DFT results

- wurtzite gallium(III) nitride [P6₃mc, #186], Ti substituting for Ga (Ti_Ga), charge 0, spin 1/2, about Cs symmetry, nucleus: Ga with 4 N at 1.94 to 1.96 Å, 3.23 Å from the atom with the most spin, mean of 2 alike: r²SCAN on HSE06 geometries (remark: the isotropic part lacks core polarization; in a test radical the isotropic part was over 25% off the all-electron value) A_iso(⁶⁹Ga) 63.0 MHz, axial hyperfine coupling constant b of ⁶⁹Ga (with A∥ = a + 2b) 2.39 MHz